Calculated properties

Formula & Symmetry & Method & Result \\
\hline
aluminum vanadium oxide (Al$_{4}$V$_{2}$O$_{9}$) & P$\bar{3}$c1, no. 165 & HSE & calculated E$_{g}$ (direct) 2.62 eV \\
titanium niobium aluminum carbide (Ti$_{3}$NbAl$_{2}$C$_{2}$) & P3m1, no. 156 & r²SCAN & E$_{form}$ -0.8 eV atom⁻¹ \\
strontium zirconium platinum germanide (Sr$_{2}$ZrPt$_{7}$Ge$_{3}$) & I$\bar{4}$m2, no. 119 & r²SCAN & bulk modulus B$_{0}$ 133 GPa \\
ErAu$_{2}$In intermetallic & Fm$\bar{3}$m, no. 225 & GGA-PBEsol & D$_{calc}$ 14.03 g/cm3; energy above the convex hull of competing phases -23 meV per atom; N(E$_{F}$) 0.39 per eV per atom \\
yttrium zirconium nitride (YZr$_{4}$N$_{6}$) & C2/m, no. 12 & r²SCAN & volume per atom 13 Å3/atom \\
copper beryllium tin selenide (Cu$_{2}$BeSnSe$_{4}$) & I$\bar{4}$, no. 82 & HSE & calculated E$_{g}$ (direct) 1.20 eV \\
Os$_{2}$TaAl intermetallic & Fm$\bar{3}$m, no. 225 & r²SCAN & volume per atom 15 Å3/atom \\
La2Pt4ZnSi3 & P-4m2 & r²SCAN & volume per atom 18 Å3/atom \\
AgZnGaS3 & I-42d & r²SCAN & magnetization M 0.0 Bohr magnetons per atom \\
Ca3Ga4O9 & Cmm2 & r²SCAN+rVV10 & shear elastic modulus 44 GPa; E 116 GPa \\
calcium cadmium oxide (CaCd$_{2}$O$_{3}$) & Cmcm, no. 63 & r²SCAN & ε$_{elec}$ from r2SCAN 4.25 \\
Fe$_{3}$Ni$_{2}$ intermetallic & P4/mmm, no. 123 & r²SCAN & D$_{calc}$ 8.36 g/cm3; energy above the convex hull of competing phases 18 meV per atom; E$_{coh}$ per atom 4.73 eV atom⁻¹; N(E$_{F}$) 0.67 per eV per atom \\